First-principles data

tetragonal BeO$_{6}$V$_{2}$ in I4/mmm, temperature: 800 by PET-OMAD corrected by PBEsol, by classical dynamics => mean linear thermal expansion coefficient from 300 to 800 K by molecular dynamics with a DFT-corrected potential -10.6 ppm/K